First-principles data

Crystal & Space group & System & Functional & Nearest F–Ni separation [Å] & off-center displacement of F from the vacancy at the nearest ideal Si site [Å] \\
\hline
dinickel silicide & #62 & V_Si–F complex, F next to 10 Ni & r2SCAN & 2.26 & 0.17 \\